crystal, symmetry, case, functional, remark, result
Pa-3 PtAs2(100) on I-42d CuBSe2(110), -, -, r2SCAN+rVV10 with HSE06 band edges, this method missed its lab check, ΔEv (PtAs₂ relative to CuBSe₂) 0.36 eV; ΔEc (PtAs₂ relative to CuBSe₂) -1.34 eV
tetragonal magnesium gallium telluride (MgGa₂Te₄), "I4̄2m, tetragonal", -, r2SCAN+rVV10 and r2SCAN, -, m* (hole polaron) 0.58 mₑ
tetragonal uranium iron silicide (UFe₅Si₃), "P4/mmm, tetragonal", -, r2SCAN meta-GGA, -, number of 6d electrons per uranium atom in filled states 3.1; occupied U 6d band center relative to the Fermi level -3.16 eV; number of 5f electrons per uranium atom in filled states 2.9; occupied U 5f band center relative to the Fermi level -0.78 eV; number of 3d electrons per iron atom in filled states 6.8; occupied Fe 3d band center relative to the Fermi level -2.60 eV
tetragonal erbium gold antimonide (Er₅Au₂Sb), "I4/mcm, tetragonal", Mössbauer hyperfine parameters of 197Au, r2SCAN meta-GGA, -, gold quadrupole splitting Δ -1.98 mm/s; principal EFG component Vzz at the Au site -17.5 ×10²¹ V/m²; quadrupole asymmetry parameter for gold 0.65